DFT results

crystal & space group & system & theory & E_form [eV] \\
\hline
InGaAlAs3 & Imm2 & neutral Al vacancy, 30-atom cell, from the pure elements & DFT-PBEsol & 3.68 \\